crystal & theory & result \\
\hline
Pbam Pb3O4(100) on Fm-3m AgBr(110), fit 2 & r²SCAN+rVV10 with HSE06 band edges & band offset VBM(Pb3O4) − VBM(AgBr) -0.491 eV; band offset CBM(Pb3O4) − CBM(AgBr) -0.693 eV \\
F-43m ZnSe(110)/Fm-3m LiBr(100) heterostructure & r²SCAN+rVV10 with HSE06 band edges & band offset VBM(ZnSe) − VBM(LiBr) 1.39 eV; band offset CBM(ZnSe) − CBM(LiBr) -2.40 eV \\